First-principles data

clean rhodium (111) surface, ordered monolayer of the phosphonic acid C6H7O3P (R-PO(OH)2 → RPO3* + H2, R = phenyl), 3.22 molecules per nm², 1 per cell
functional: rev-vdW-DF2
remark: this kind of calculation missed its lab check
coating thickness t (highest atom of the surface before coating to highest atom of the monolayer, H ignored): 7.1 Å

bare α-Al2O3(1-102), ordered monolayer of the carboxylic acid C9H18O2 (R-COOH → RCOO* + H*, R = octyl, H* on a surface anion), 2.74 molecules per nm², 2 per cell
functional: rev-vdW-DF2
remark: this kind of calculation missed its lab check
coating thickness t (highest atom of the surface before coating to highest atom of the monolayer, H ignored): 6.8 Å

clean copper (110) surface, ordered monolayer of the phosphonic acid C4H11O3P (R-PO(OH)2 → RPO3H* + ½ H2, R = butyl), 3.19 molecules per nm², 2 per cell
functional: rev-vdW-DF2
remark: this kind of calculation missed its lab check
coating thickness t (highest atom of the surface before coating to highest atom of the monolayer, H ignored): 5.4 Å

bare Ru(0001), ordered monolayer of the phosphonic acid C18H39O3P (R-PO(OH)2 → RPO3H* + ½ H2, R = octadecyl), 3.97 molecules per nm², 1 per cell
functional: rev-vdW-DF2
remark: this kind of calculation missed its lab check
coating thickness t (highest atom of the surface before coating to highest atom of the monolayer, H ignored): 19.0 Å

H-terminated Si(110) (one H per surface Si atom), ordered monolayer of the alkyne C8H6 (Si-H* + R-C≡CH → Si-CH=CHR*, R = phenyl), 4.79 molecules per nm², 2 per cell
functional: rev-vdW-DF2
remark: this kind of calculation missed its lab check
coating thickness t (highest atom of the surface before coating to highest atom of the monolayer, H ignored): 6.6 Å

bare TiC(100), ordered monolayer of the thiol C6H6S (R-SH → RS* + ½ H2, R = phenyl), 4.29 molecules per nm², 2 per cell
functional: rev-vdW-DF2
remark: this kind of calculation missed its lab check
coating thickness t (highest atom of the surface before coating to highest atom of the monolayer, H ignored): 5.4 Å

bare Al(111), ordered monolayer of the phosphonic acid C18H39O3P (R-PO(OH)2 → RPO3* + H2, R = octadecyl), 4.84 molecules per nm², 1 per cell
functional: rev-vdW-DF2
remark: this kind of calculation missed its lab check; the molecules pull a cation off the surface, and may etch it
coating thickness t (highest atom of the surface before coating to highest atom of the monolayer, H ignored): 23.2 Å

clean (10$\bar{1}$0) facet of AlN, ordered monolayer of the carboxylic acid C7H5F9O2 (R-COOH → RCOO* + H*, R = 1H,1H,2H,2H-perfluorohexyl, H* on a surface anion), 2.16 molecules per nm², 1 per cell
functional: rev-vdW-DF2
remark: this kind of calculation missed its lab check
coating thickness t (highest atom of the surface before coating to highest atom of the monolayer, H ignored): 5.8 Å

clean iridium (111) surface, ordered monolayer of the carboxylic acid C5H10O2 (R-COOH → RCOO* + ½ H2, R = butyl), 4.49 molecules per nm², 2 per cell
functional: rev-vdW-DF2
remark: this kind of calculation missed its lab check
coating thickness t (highest atom of the surface before coating to highest atom of the monolayer, H ignored): 6.9 Å

clean (10$\bar{1}$0) facet of GaN, ordered monolayer of the carboxylic acid C12H24O2 (R-COOH → RCOO* + H*, R = undecyl, H* on a surface anion), 3.04 molecules per nm², 1 per cell
functional: rev-vdW-DF2
remark: this kind of calculation missed its lab check
coating thickness t (highest atom of the surface before coating to highest atom of the monolayer, H ignored): 10.6 Å

bare rutile SnO2(110), ordered monolayer of the thiol C6HF5S (R-SH → RS* + H*, R = pentafluorophenyl, H* on a surface anion), 2.33 molecules per nm², 1 per cell
functional: rev-vdW-DF2
remark: this kind of calculation missed its lab check; sensitive to the slab's thickness
coating thickness t (highest atom of the surface before coating to highest atom of the monolayer, H ignored): 4.4 Å

adsorbate-free wurtzite-structure ZnO(10$\bar{1}$0), ordered monolayer of the carboxylic acid C7HF5O2 (R-COOH → RCOO* + H*, R = pentafluorophenyl, H* on a surface anion), 3.98 molecules per nm², 2 per cell
functional: rev-vdW-DF2
remark: this kind of calculation missed its lab check
coating thickness t (highest atom of the surface before coating to highest atom of the monolayer, H ignored): 8.0 Å